Computed values

compound  space group  case  functional  GGA-PBEsol bandgap E_g [eV]
MoNbS2Se  P21/m, #11  compare: mixture  GGA-PBEsol  0.00